DFT results

β-Ga2O3 (space group C2/m), Be on Ga's site next to Si on Ga's site, in its lowest form at each charge / DFT (r2SCAN) (remark: the supercell may bias an open shell's anisotropy; not checked against measurements) / lowest principal elastic dipole moment at charge +1 and EF = Ev (positive sign: defect expands the lattice) -14.7 eV / second-largest principal value of the elastic dipole tensor Pij at q = +1 with the Fermi level at the valence band edge (positive sign for expansion) -14.3 eV / maximum principal elastic dipole, charge +1, EF − E_VBM = 0 (positive for expansion) -11.2 eV